We ran PBEsol on Zn transport along the coincidence interface of Cu(111) with β-Si3N4(0001) (matched at 9:1 surface cells, rotated by 0°, Si3N4 strained by -0.3% and -0.3%) (remark: the same calculation in r2SCAN missed its lab check; an idealized interface) and found that its E_segr vs the solute in its ground-state site in bulk Cu (<0 = bound) is -0.13 eV.
When Al diffusion along the coincidence interface of Cu(111) with Al-terminated wurtzite AlN(0001) (matched at 13:9 surface cells, rotated by 13.9°, AlN strained by -2.2% and -2.2%) is calculated with RPBE (remark: the same calculation in r2SCAN missed its lab check; an idealized interface), the E_segr vs the solute in its ground-state site in bulk Cu (<0 = bound) is 0.00 eV.
We ran RPBE on diffusion of N along the Cu(111)–Ru(0001) coincidence boundary (matched at 13:12 surface cells, rotated by 16.1°, Ru strained by -2.7% and -2.7%) (remark: the same calculation in r2SCAN missed its lab check; an idealized interface; metastable, as the host can rebuild around the defect) and found that its E_segr vs the solute in its ground-state site in bulk Cu (<0 = bound) is -1.74 eV.
When Ti diffusion along the coincidence interface of Cu(111) with Ta-terminated WC-type TaN(0001) (matched at 4:3 surface cells, rotated by 30°, TaN strained by -0.6% and -0.6%) is calculated with r2SCAN (remark: this method missed its lab check; an idealized interface), the E_segr vs the solute in its ground-state site in bulk Cu (<0 = bound) is -0.35 eV.
We ran RPBE on O diffusion along the Σ11 (332)[1-10] symmetric tilt grain boundary in fcc Cu (remark: the same calculation in r2SCAN missed its lab check) and found that its E_segr vs the solute in its ground-state site in bulk Cu (<0 = bound) is -0.84 eV.
We ran RPBE on diffusion of C along the Cu(111)–Ti(0001) coincidence boundary (matched at 4:3 surface cells, rotated by 30°, Ti strained by -0.6% and -0.6%) (remark: the same calculation in r2SCAN missed its lab check; an idealized interface; the defect probably lies lower away from the interface) and found that its E_segr vs the solute in its ground-state site in bulk Cu (<0 = bound) is -2.15 eV.